DFT results

When a Rh-for-Si substitution in tetragonal Co2HfSi2 (I4/mmm) (1 in 10) is calculated with r2SCAN, the density of states within about 0.4 eV of the Fermi level is 0.532 states/eV per atom.
When a neutral Ga vacancy (12-fold site) in tetragonal UCoGa5 (P4/mmm) (28-atom cell) is calculated with LDA, the density of states within about 0.4 eV of the Fermi level is 1.049 states/eV per atom, the net spin moment of the cell is 0.000 μB and the largest spin moment on one atom is 0.000 μB.
When Mg5Zn (R32) is calculated with WC (remark: doubtful), the density of states within about 0.4 eV of the Fermi level is 0.326 states/eV per atom.
We ran r2SCAN+rVV10+SOC on a neutral Sn vacancy (site 1 of 3) in Ba2Au3Sn4Ge (P-4m2) (30-atom cell) and found that its density of states within about 0.4 eV of the Fermi level is 0.372 states/eV per atom.
We ran PBEsol on a La-for-Ti substitution (6-fold site) in alpha-Ti3C2Si (5.56% La) and found that its density of states within about 0.4 eV of the Fermi level is 0.313 states/eV per atom.
When monoclinic Sc6AsS5 (C2/m) is calculated with HISS, the density of states within about 0.4 eV of the Fermi level is 0.372 states/eV per atom.
We ran AM05 on an Au-for-Pd substitution in Cu3Au-type PdCu3 (1 in 8) and found that its density of states within about 0.4 eV of the Fermi level is 0.321 states/eV per atom.
When NbVC (P3m1) is calculated with r2SCAN+SOC, the density of states within about 0.4 eV of the Fermi level is 0.525 states/eV per atom.
When a Sc-for-Gd substitution in orthorhombic GdLa3O (Cmmm) (1 in 6) is calculated with HSE06, the density of states within about 0.4 eV of the Fermi level is 0.692 states/eV per atom, the spin polarisation near the Fermi level is 0.36 %, the net spin moment of the cell is 7.133 μB and the largest spin moment on one atom is 7.854 μB.
We ran PBEsol on orthorhombic NbFeP (Pnma) and found that its density of states within about 0.4 eV of the Fermi level is 0.504 states/eV per atom.
We ran PBEsol on a Pb-for-Ag substitution (next to 5 Ag and 5 Sc) in tetragonal Sc2AuAg3 (P4mm) (1 in 12) and found that its density of states within about 0.4 eV of the Fermi level is 0.324 states/eV per atom.
When a neutral Cu vacancy in quadruple perovskite YV4Cu3O12 (40-atom cell) is calculated with r2SCAN+D3(BJ) (remark: doubtful), the density of states within about 0.4 eV of the Fermi level is 0.286 states/eV per atom, the spin polarisation near the Fermi level is 96.79 %, the net spin moment of the cell is 3 μB and the largest spin moment on one atom is 0.771 μB.
We ran r2SCAN on monoclinic Mg2YSi2 (P2/m) and found that its density of states within about 0.4 eV of the Fermi level is 0.310 states/eV per atom.
We ran PBEsol on a neutral Pd vacancy (site 4 of 5) in tetragonal WPd12In3 (P4/mmm) (32-atom cell) and found that its density of states within about 0.4 eV of the Fermi level is 0.550 states/eV per atom.
When monoclinic Nb2V2C3 (C2/m) is calculated with HSE06, the density of states within about 0.4 eV of the Fermi level is 0.368 states/eV per atom.
When Pb substituting for Sn in Au4In2SnSb (I4/mmm) (1 in 4) is calculated with HSE12, the density of states within about 0.4 eV of the Fermi level is 0.335 states/eV per atom.
When TaNb2Rh3 (P4/mmm) is calculated with LDA, the density of states within about 0.4 eV of the Fermi level is 0.813 states/eV per atom.
We ran HSE06 on SnSTe (P21/m) and found that its density of states within about 0.4 eV of the Fermi level is 0.185 states/eV per atom.
When a Cu-for-Au substitution (5-fold site) in tetragonal YAu2Al4Si (P4/nmm) (1 in 8) is calculated with r2SCAN, the density of states within about 0.4 eV of the Fermi level is 0.201 states/eV per atom.
We ran PBEsol on a neutral C antisite on the Si site in monoclinic Ge3SiC (C2/m) (30-atom cell) and found that its density of states within about 0.4 eV of the Fermi level is 0.109 states/eV per atom.
When a neutral Al antisite on the Zn site in tetragonal TiCu4ZnAl2 (P4/mmm) (32-atom cell) is calculated with r2SCAN, the density of states within about 0.4 eV of the Fermi level is 0.377 states/eV per atom.
We ran PBEsol on a Ru-for-Co substitution (12-fold site) in hexagonal Co2Al5 (P63/mmc) (1 in 8) and found that its density of states within about 0.4 eV of the Fermi level is 0.358 states/eV per atom.
We ran AM05 on tetragonal TaWMo3 (I4mm) and found that its density of states within about 0.4 eV of the Fermi level is 0.444 states/eV per atom.
When a Sc-for-Ti substitution (next to 1 Ge, 6 Ni and 4 Si) in monoclinic Ti4Ni4GeSi3 (Pm) (12.5% Sc) is calculated with revTPSS, the density of states within about 0.4 eV of the Fermi level is 0.576 states/eV per atom.
When L12 Pt3Ag is calculated with HSEsol, the density of states within about 0.4 eV of the Fermi level is 0.585 states/eV per atom.
When a neutral Ge-on-Ir antisite (6-fold site) in Ti4Ir7Ge6 (Im-3m) (34-atom cell) is calculated with PBEsol, the density of states within about 0.4 eV of the Fermi level is 0.766 states/eV per atom.
When tetragonal MgNi9Ge2 (P4/mmm) is calculated with PBEsol, the density of states within about 0.4 eV of the Fermi level is 0.940 states/eV per atom, the spin polarisation near the Fermi level is -18.66 % and the largest spin moment on one atom is 0.301 μB.
When a Si-for-Sb substitution in tetragonal BaZn2Sb2 (I4/mmm) (1 in 10) is calculated with r2SCAN, the density of states within about 0.4 eV of the Fermi level is 0.246 states/eV per atom.
We ran r2SCAN on a neutral native Te interstitial in trigonal SrCuTeO6 (P312) (27-atom cell) and found that its density of states within about 0.4 eV of the Fermi level is 0.074 states/eV per atom, its spin polarisation near the Fermi level is -98.30 %, its net spin moment of the cell is 3 μB and its largest spin moment on one atom is 0.714 μB.
We ran PBEsol on orthorhombic ordered Be2Hf0.25Zr0.75 (Fmmm) and found that its density of states within about 0.4 eV of the Fermi level is 0.676 states/eV per atom, its shear modulus (Hill average) is 98.84 GPa, its Young's modulus (Hill average) is 235.0 GPa, its highest zone-centre vibration of the computed cell is 608.3 cm⁻¹, its energy of mixing from Be2Hf and Be2Zr in the P6/mmm structure is 0.418 meV/atom and its Poisson's ratio (Hill average) is 0.189.
We ran HSE06 on a Hg-for-Al substitution in cubic Ti3Al (Pm-3n) (1 in 8) and found that its density of states within about 0.4 eV of the Fermi level is 0.906 states/eV per atom.
We ran HSE06 on Sr3Au2In7 (C2/m) and found that its density of states within about 0.4 eV of the Fermi level is 0.358 states/eV per atom.